First-principles data

At the DFT-r2SCAN level, La3FeGe (P4mm, #99) shows an electronic DOS in a window of about ±0.2 eV centered on the Fermi energy of 0.469 states/eV per atom.
According to DFT (LDA), LaRu2In2C (P4/mmm, #123) has an electronic DOS in a window of about ±0.2 eV centered on the Fermi energy of 0.557 states/eV per atom.
At the PBEsol+SOC level, WMoPt4 (P4/mmm, #123) shows an electronic DOS in a window of about ±0.2 eV centered on the Fermi energy of 0.682 states/eV per atom.
At the HSE12 level, CoMn (Pm-3m, #221) shows an electronic DOS in a window of about ±0.2 eV centered on the Fermi energy of 0.616 states/eV per atom, a spin polarization near the Fermi level of -57.78 % and a largest atomic spin magnetic moment of 4.108 Bohr magnetons.
At the OFR2 level, Zr2NbCo2 (Immm, #71) (+3.6% biaxial strain in the (001) plane, other dimensions held) shows an electronic DOS in a window of about ±0.2 eV centered on the Fermi energy of 0.944 states/eV per atom.
At the N12 level, LuAuGe (P6_3mc, #186) (+2% uniaxial strain along [1-100], other dimensions held) shows an electronic DOS in a window of about ±0.2 eV centered on the Fermi energy of 0.178 states/eV per atom.
At the DFT-r2SCAN level, MnCuAl2 (P4/mmm, #123) shows an electronic DOS in a window of about ±0.2 eV centered on the Fermi energy of 0.360 states/eV per atom, an avg. Fermi velocity vF of 6.339 10⁵ m/s, a spin polarization near the Fermi level of -26.66 % and a largest atomic spin magnetic moment of 3.118 Bohr magnetons.
According to DFT-PBEsol, HfPtGe2 (P4/nmm, #129) has an electronic DOS in a window of about ±0.2 eV centered on the Fermi energy of 0.494 states/eV per atom, a G_Hill of 68.87 GPa, a Young's modulus (Voigt–Reuss–Hill average) of 178.7 GPa, an elastic constant C11 of 208.9 GPa, an elastic constant C12 of 130.4 GPa and an elastic constant C13 of 106.5 GPa.
At the vdW-DF2 level, Ta3Ti2CN4 (P-6m2, #187) (on the lattice of Ta3V2CN4) shows an electronic DOS in a window of about ±0.2 eV centered on the Fermi energy of 0.509 states/eV per atom and a largest atomic spin magnetic moment of 0.001 Bohr magnetons.
At the mBEEF level, In2Au2Sn (P-3m1) (remark: doubtful) shows an electronic DOS in a window of about ±0.2 eV centered on the Fermi energy of 0.359 states/eV per atom.
According to DFT-HSE06, Ta3NbC2N2 (Pmm2, #25) has an electronic DOS in a window of about ±0.2 eV centered on the Fermi energy of 0.368 states/eV per atom.
At the HSE12s level, YCo3B2 (P6/mmm) shows an electronic DOS in a window of about ±0.2 eV centered on the Fermi energy of 0.270 states/eV per atom.
According to DFT-PBEsol, BaCaSr4In2O2 (I4/mmm, #139) (+1.12% shear strain between [001] and [100]) has an electronic DOS in a window of about ±0.2 eV centered on the Fermi energy of 0.805 states/eV per atom, an energy relative to the unstrained structure of 0.365 meV per atom and a shear stress of 0.383 GPa.
According to WC, PdGa2 (Fm-3m, #225) has an electronic DOS in a window of about ±0.2 eV centered on the Fermi energy of 0.381 states/eV per atom and an avg. Fermi velocity vF of 10.70 10⁵ m/s.
According to DFT-PBEsol, BaPtZn2Si (I4mm, #107) has an electronic DOS in a window of about ±0.2 eV centered on the Fermi energy of 0.428 states/eV per atom, a G_Hill of 30.68 GPa, a Young's modulus (Voigt–Reuss–Hill average) of 81.58 GPa, an elastic constant C11 of 123.7 GPa, an elastic constant C12 of 35.67 GPa and an elastic constant C13 of 70.94 GPa.
According to rev-vdW-DF2, Ti2Sn (I4/mmm, #139) (+2.4% shear strain between [001] and [100]) has an electronic DOS in a window of about ±0.2 eV centered on the Fermi energy of 1.177 states/eV per atom, an avg. Fermi velocity vF of 1.940 10⁵ m/s, an energy relative to the unstrained structure of 2.871 meV per atom and a shear stress of 2.010 GPa.